PBEsol run on Si: silicon with 1 As added and 2 Si removed, structure c27df4 finished: E − E_initial = -0.69 eV